Simulation summary

Compound, Symmetry, Case, Functional, Remark, Result, lab value
TlCuSe4, Pna21, -, r2SCAN+rVV10, -, bulk modulus B 27 GPa, -
Sr4Si4C3, P21, (021) surface, DFT (r2SCAN), may be polar, surface energy per unit area 0.57 J/m^2, -
AgCl, "Pm-3m, #221", -, hybrid DFT (HSE06), -, computed E_g^dir 3.68 eV, AgCl (Fm-3m): smallest direct gap 5.15 eV
KMgBr3, R-3, -, DFT (r2SCAN), -, rigidity modulus 9 GPa; E 23 GPa, -
Cd2GeAs4, "Pnma, #62", -, "r2SCAN+rVV10 with independent particles and HSE06's gap, at long wavelengths", -, independent-particle birefringence Δn in the long-wavelength limit 0.195; long-wavelength refractive index (IPA) 3.64, -
arsenopyrite-type FeAsSe, -, -, DFT (r2SCAN), -, average volume per atom 15.7 Å3/atom, -
CoBO3, "R-3c, #167", -, r2SCAN+U, -, net spin moment 0.00 μB/atom, -
Li2IrSi3, "P63/mmc, #194", -, r2SCAN+rVV10, -, calculated density 5.73 g/cm³; energy relative to the most stable decomposition products -23 meV/atom; E_coh per atom 4.71 eV/atom; N(E_F) 0.24 per eV per atom, -